Computed values

Calculations on Si on Hf's site next to Ti on Hf's site in HfSiO4 [I41/amd] (in its lowest form at each charge) with DFT-HSE06 (remark: the supercell may bias an open shell's anisotropy; not checked against measurements) yield a lowest eigenvalue of the elastic dipole tensor in charge state +1, with the Fermi level at the VBM (positive for lattice expansion) of -29.0 eV, an elastic dipole P_mid (intermediate eigenvalue, positive for outward expansion of the crystal), charge +1, EF = VBM of -25.5 eV and a maximum eigenvalue of the elastic dipole tensor Pij for q = +1 and EF = E_VBM (positive = expansive) of -9.9 eV.
Calculations on Si diffusion along the coincidence interface of Mo(001) with TiN(001) (matched at 8:9 surface cells, rotated by 45°, TiN strained by -0.7% and -0.7%) with DFT-r2SCAN (remark: this method missed its lab check; an idealized interface) yield an activation energy for migration of the Si–vacancy pair on Mo sites along [010] of 2.74 eV, an activation energy for migration of the Si–vacancy pair on Mo sites along [-100] of 2.74 eV, a Si interstitial(cy) migration barrier along [010] of 2.40 eV and a Si interstitial(cy) migration barrier along [-100] of 2.40 eV.
With r²SCAN+rVV10, we obtain for the removal of one surface atom as SiCl(g) on H-terminated 4H-SiC(000-1) (one H per top C) with 9.2 H per nm² replaced by Cl (0.98 nm² cell) (remark: not checked against measurements; a rebuilt layer, which a real surface needn't reach; an upper bound; on the hexagonally stacked one of this polytype's two terraces) a lowest removal energy found among the sites, with any ligands supplied by the surface of 6.51 eV.
With RPBE, we obtain for diffusive transport of boron in the bulk of ruthenium (remark: the same calculation in r2SCAN missed its lab check) a Q = E_f + Em (E_f = 0 if no defect must form) of 1.67 eV.